1. SrAs (Immm): r2SCAN+D3(BJ) volume per atom 32.2 Å^3/atom
2. AlBiO4 (Cmmm), neutral Al-on-Bi antisite, supercell of 24 atoms: HISS computed largest energy gap near the Fermi level 2.578 eV, computed energy gap between occupied and unoccupied states 2.336 eV, total magnetic moment per cell 2 Bohr magnetons, largest local magnetic moment (spin contribution) 0.834 Bohr magnetons
3. rhombohedral InSbGeTe4 (R3m), 2D sheet, thickness of 2 layers: DFT-LDA (remark: doubtful) work function φ 4.57 eV
4. D019 Ti3Al, neutral aluminum vacancy defect (Vac_Al), 24-atom host supercell: r2SCAN meta-GGA mean outward displacement of first-shell atoms from the defect site 0.022 Å, max. displacement of host atoms 0.029 Å
5. monoclinic MgZn2Te3 (010) surface (Cc), slab thickness = 19.8 Å: r2SCAN meta-GGA conduction band minimum below the vacuum level 3.24 eV
6. tetragonal K2NaCdF6 (I4/m), neutral hydrogen at an interstitial site (H_i), 30 atoms per supercell, pure elements as reference: HSE06 hybrid DFT (remark: doubtful: it includes the strain energy of another functional's geometry) defect formation enthalpy ΔH_f -4.30 eV
7. TiTaNbRh (F-43m), Zr substituting for Ta, 1 in 8: DFT (PBEsol) DOS within ~0.4 eV of E_F 0.878 states/eV per atom
8. LaAg3Al (I4mm), In substituting for Al, 1 in 5: r2SCAN meta-GGA unit-cell edge length a 4.449 Å, unit-cell edge length c 11.29 Å, average distance from the dopant site to its 5 nearest neighbors 2.752 Å, relative change in volume per atom 1.689 %
9. tetragonal Mg2Zr2Ti (I4/mmm), neutral magnesium vacancy defect (Vac_Mg), 65 atoms per supercell, pure elements as reference: r2SCAN+SOC (remark: doubtful: it includes the strain energy of another functional's geometry) defect formation enthalpy ΔH_f 1.50 eV
10. tetragonal Ni4ZnAl3 (P4/mmm): HSE06 hybrid DFT DOS within ~0.4 eV of E_F 0.320 states/eV per atom
11. kyanite (Al2SiO5) (P-1), Cd substituting for Al (site 2 of 4), 1 in 8: SCAN (remark: doubtful: it includes the strain energy of another functional's geometry) substitution energy E_sub 8.25 eV
12. monoclinic ordered BaNiSi0.25Ge1.75 (Cm): N12 (remark: doubtful: it includes the strain energy of another functional's geometry) E_form -0.44 eV atom⁻¹